{"formula": "orthorhombic CaSi2Y", "sg": "Amm2, No. 38", "xc": "phonons alone in PBEsol, at 300 K", "mean free path of electrons at 300 K [nm]": 6.2}
{"formula": "Ti2C", "sg": "R-3m", "xc": "phonons alone in PBEsol, at 300 K", "mean free path of electrons at 300 K [nm]": 5.9}
{"formula": "shandite-type Ni3S2Sn2", "xc": "phonons alone in PBEsol, at 300 K", "mean free path of electrons at 300 K [nm]": 6.0}